Calculated properties

| Formula | Space group | System | Functional | Result |
|---|---|---|---|---|
| MgSn$_{4}$Te$_{5}$ | I4/m | temperature: 300 | PET-OMAD, anharmonic (SCPH), on a structure that the potential relaxed and DFT didn't | lowest static mode wavenumber in the superlattice at 300 K from SCPH using a machine-learned force field 21 1/cm; SCPH static frequency of the lowest cell-doubling phonon at 300 K with an MLIP 27 1/cm; degree of anharmonicity at 300 K with zero-point vibrations included (SCPH, ML potential) 0.33; F$_{vib}$(300 K, SCPH, MLIP) -71.9 meV/atom; onset temperature of phonon stability (SCPH, ML potential) 0.0 K; σ^A (300 K, SCPH, MLIP, no zero-point motion) 0.32 |
| FeO | Fm$\bar{3}$m | temperature: 300 | PET-OMat, anharmonic (SCPH), on a structure that the potential relaxed and DFT didn't | lowest static mode wavenumber in the superlattice at 300 K from SCPH using a machine-learned force field 52 1/cm; SCPH static frequency of the lowest cell-doubling phonon at 300 K with an MLIP 99 1/cm; static-limit frequency of the softest q = 0 optical phonon (if polar) at 300 K from SCPH with a machine-learned force field 280 1/cm; degree of anharmonicity at 300 K with zero-point vibrations included (SCPH, ML potential) 0.45; F$_{vib}$(300 K, SCPH, MLIP) 9.9 meV/atom; onset temperature of phonon stability (SCPH, ML potential) 90 K |
| Hf$_{3}$NiO | Cmcm | temperature: 300 | PET-OMAD, anharmonic (SCPH), on a structure that the potential relaxed and DFT didn't | lowest static mode wavenumber in the superlattice at 300 K from SCPH using a machine-learned force field 39 1/cm; SCPH static frequency of the lowest cell-doubling phonon at 300 K with an MLIP 39 1/cm; degree of anharmonicity at 300 K with zero-point vibrations included (SCPH, ML potential) 0.25; F$_{vib}$(300 K, SCPH, MLIP) -18.9 meV/atom; onset temperature of phonon stability (SCPH, ML potential) 0.0 K; σ^A (300 K, SCPH, MLIP, no zero-point motion) 0.24 |
| NaIrSe$_{2}$ | P$\bar{3}$m1 | temperature: 300 | PET-OMat, anharmonic (SCPH), on a structure that the potential relaxed and DFT didn't | lowest static mode wavenumber in the superlattice at 300 K from SCPH using a machine-learned force field 27 1/cm; SCPH static frequency of the lowest cell-doubling phonon at 300 K with an MLIP 27 1/cm; static-limit frequency of the softest q = 0 optical phonon (if polar) at 300 K from SCPH with a machine-learned force field 105 1/cm; degree of anharmonicity at 300 K with zero-point vibrations included (SCPH, ML potential) 0.19; F$_{vib}$(300 K, SCPH, MLIP) -24.6 meV/atom; onset temperature of phonon stability (SCPH, ML potential) 0.0 K |
| Li3UO3N | Fmmm | temperature: 300 | PET-OMat, anharmonic (SCPH), on a structure that the potential relaxed and DFT didn't | lowest static mode wavenumber in the superlattice at 300 K from SCPH using a machine-learned force field 37 1/cm; SCPH static frequency of the lowest cell-doubling phonon at 300 K with an MLIP 37 1/cm; degree of anharmonicity at 300 K with zero-point vibrations included (SCPH, ML potential) 0.25; F$_{vib}$(300 K, SCPH, MLIP) 37.6 meV/atom; onset temperature of phonon stability (SCPH, ML potential) 0.0 K; σ^A (300 K, SCPH, MLIP, no zero-point motion) 0.24 |
| Sr$_{5}$As$_{4}$ | Cmce | temperature: 300 | PET-OMAD, anharmonic (SCPH), on a structure that the potential relaxed and DFT didn't | lowest static mode wavenumber in the superlattice at 300 K from SCPH using a machine-learned force field 8 1/cm; SCPH static frequency of the lowest cell-doubling phonon at 300 K with an MLIP 8 1/cm; static-limit frequency of the softest q = 0 optical phonon (if polar) at 300 K from SCPH with a machine-learned force field 44 1/cm; degree of anharmonicity at 300 K with zero-point vibrations included (SCPH, ML potential) 0.24; F$_{vib}$(300 K, SCPH, MLIP) -50.8 meV/atom; onset temperature of phonon stability (SCPH, ML potential) 0.0 K |
| Mn3FeO4 | I-42m | temperature: 300 | PET-OMat, anharmonic (SCPH), on a structure that the potential relaxed and DFT didn't | lowest static mode wavenumber in the superlattice at 300 K from SCPH using a machine-learned force field 36 1/cm; SCPH static frequency of the lowest cell-doubling phonon at 300 K with an MLIP 68 1/cm; static-limit frequency of the softest q = 0 optical phonon (if polar) at 300 K from SCPH with a machine-learned force field 109 1/cm; degree of anharmonicity at 300 K with zero-point vibrations included (SCPH, ML potential) 0.34; F$_{vib}$(300 K, SCPH, MLIP) 11.8 meV/atom; onset temperature of phonon stability (SCPH, ML potential) 0.0 K |
| Cu$_{2}$MoO$_{4}$ | P$\bar{1}$ | temperature: 300 | PET-MAD, anharmonic (SCPH), on a structure that the potential relaxed and DFT didn't | lowest static mode wavenumber in the superlattice at 300 K from SCPH using a machine-learned force field 23 1/cm; SCPH static frequency of the lowest cell-doubling phonon at 300 K with an MLIP 23 1/cm; degree of anharmonicity at 300 K with zero-point vibrations included (SCPH, ML potential) 0.26; F$_{vib}$(300 K, SCPH, MLIP) 24.2 meV/atom; onset temperature of phonon stability (SCPH, ML potential) 0.0 K; σ^A (300 K, SCPH, MLIP, no zero-point motion) 0.27 |